F8RaSc2 (C2) by r2SCAN -> volume 15.5 Å³/atom
Ta7Se12 (C2/m) by r²SCAN+rVV10 -> volume 21.1 Å³/atom